First-principles data

Al$_{3}$Bi$_{7}$In$_{2}$Tl$_{2}$ (R3m, rhombohedral) was studied in HSE06 hybrid DFT, where its calculated band gap equals 0.0 eV.
chalcopyrite-type P$_{2}$SiZn (-1.6% equibiaxial strain in (110)) was studied in HSE06 hybrid DFT, where its calculated band gap equals 1.8 eV. Experimentally, unstrained P2SiZn (chalcopyrite, I-42d) has a band gap of 2.07 eV (pseudodirect).
Within vdW-DF2, LuMn$_{2}$Sn$_{2}$ (I4/mmm, tetragonal) (lattice parameters set to LuMn$_{2}$Ge$_{2}$ values) is found to have a calculated band gap of 0.0 eV.
Within r2SCAN meta-GGA, Hf$_{2}$IrMn$_{3}$ (R$\bar{3}$m, rhombohedral) (parallel spins) is found to have a calculated band gap of 0.0 eV.
AgBiNa$_{2}$S$_{4}$ (I$\bar{4}$, tetragonal) was studied in HSE06 hybrid DFT, where its calculated band gap equals 1.3 eV.
Within B1WC, Ag$_{2}$CaGeS$_{3}$Se (P2$_{1}$, monoclinic) is found to have a calculated band gap of 2.3 eV.
Within r2SCAN+D3(BJ), I$_{6}$K$_{2}$Sn (P4/mnc, tetragonal) is found to have a calculated band gap of 0.9 eV.
Within DFT (PBEsol), AsB$_{2}$In$_{2}$P$_{3}$ (P3m1, trigonal) (remark: doubtful: it relaxed to a cell whose proportions differ from the given one's by over 8%) is found to have a calculated band gap of 0.0 eV.
Within WC, Co$_{2}$Mo$_{3}$NiSi$_{3}$ (P3m1, trigonal) (under uniaxial strain of -1% in the [1$\bar{1}$00] direction) is found to have a calculated band gap of 0.0 eV.
MnNi$_{4}$PtRu$_{2}$ (P4/mmm, tetragonal) (lattice parameters set to MnCo$_{2}$PtNi$_{4}$ values) was studied in PBEsol+DMFT, where its calculated band gap equals 0.0 eV.
Within DD-RSH-CAM, Bi3NbO7 (C2221) (+2.4% biaxial strain in the (010) plane) is found to have a calculated band gap of 3.3 eV.
Al4NSb3 (Amm2) (at 4 GPa) was studied in DFT (PBEsol), where its calculated band gap equals 0.0 eV.